Calculated properties

Q: What does PET-OMat-S (machine-learned potential) give for the (010) surface of ScRhGe (space group Pnma) (8.2 Å film)?
A: The surface formation energy is 1.62 J/m^2.

Task: estimate the DFT-PBEsol result for the (100) surface of Ba3Ge4 (space group Immm) (8.5 Å film).
Answer: surface formation energy 0.52 J/m^2

Task: estimate the MACE-MPA-0 (machine-learned potential) result for the (100) surface of MgAg2GeO4 (space group I-4) (10.0 Å film).
Answer: surface formation energy 0.80 J/m^2

Task: estimate the DFT-PBEsol result for the (010) surface of Cd3Hg2Se2Te3 (space group Cm) (9.0 Å film).
Answer: surface formation energy 0.22 J/m^2